Computed values

2H-MoSe2 (P63/mmc), neutral Mo-on-Se antisite, 24-atom cell; r2SCAN+rVV10; net spin moment of the cell 2.001 μB; largest spin moment on one atom 1.978 μB
ordered In0.625Ga0.375N (P-4), neutral vacancy on the In sublattice (V_In) (site 4 of 4), 32-atom cell; PBE+D3; net spin moment of the cell 3 μB; largest spin moment on one atom 0.749 μB
wurtzite LiF (P63mc), S substituting for F, 1 in 18; DFT (PBEsol); net spin moment of the cell 1 μB; largest spin moment on one atom 0.506 μB
In2GaAlO6 (P-6m2), P on the O site (P_O) (next to 3 Ga), 4.17% P; WC (remark: doubtful: the moment doesn't fit the electron count, so bands are partly filled on this k-mesh); net spin moment of the cell 0.883 μB; largest spin moment on one atom 0.215 μB
In2Al2S5O (C2), Sn on the In site (Sn_In), 12.5% Sn; DFT (PBEsol) (remark: doubtful: the moment doesn't fit the electron count, so bands are partly filled on this k-mesh); net spin moment of the cell 0.889 μB; largest spin moment on one atom 0.134 μB
TiGeO4 (C2/c), Nb on the Ti site (Nb_Ti), 1 in 4; BLYP; net spin moment of the cell 1 μB; largest spin moment on one atom 0.257 μB
Al2SeS (R3m), neutral Al interstitial, 28-atom cell; DFT-LDA (remark: doubtful); net spin moment of the cell 0.000 μB; largest spin moment on one atom 0.000 μB
CsCl-type cobalt monosilicide, Ru on the Co site (Ru_Co), 1 in 16; DFT (PBEsol) (remark: doubtful); net spin moment of the cell 8.088 μB
grattarolaite (Fe3PO7) (R3m), neutral vacancy on the O sublattice (V_O) (2-fold site), 33-atom cell; DFT (PBEsol) (remark: not the ground state); net spin moment of the cell 43 μB; largest spin moment on one atom 4.013 μB
LiAuS (Fddd), Bi on the S site (Bi_S), 1 in 8; PW91 (remark: doubtful); net spin moment of the cell 0.111 μB; largest spin moment on one atom 0.025 μB
magnesium aluminate (MgAl2O4) (R3m), N on the O site (N_O) (site 2 of 4), 1 in 16; LAK; net spin moment of the cell 1 μB; largest spin moment on one atom 0.535 μB
gallium(II) sulfide (GaS), Si on the Ga site (Si_Ga) in a sheet, 1 in 18; HSE06 hybrid DFT (remark: doubtful); net spin moment of the cell 1 μB